{"formula": "OSiMe3/OH-terminated a-SiO2 (2.1 and 2.1 groups/nm², respectively)", "case": "band of the antisymmetric C-H stretch of CH3 bonded to Si (18 modes per cell), 1.5 nm² supercell", "xc": "PBEsol", "remark": "one small patch, and a learned potential made the glass", "mean length of the stretching bonds [Å]": 1.103}
{"formula": "β-Si3N4(0001) functionalized with NH2 at 6.0/nm² and NH at 6.0/nm²", "case": "band of the N-H stretch of NH bonded to two Si (one mode per cell) at the reacting site after the step N-HfCl3* + NH3 → N-HfCl2(NH2)* + HCl (earlier: HfCl4 binds at N-H and loses Cl as HCl), 1.5 nm² supercell", "xc": "rev-vdW-DF2", "remark": "the product may have lower forms", "mean length of the stretching bonds [Å]": 1.026}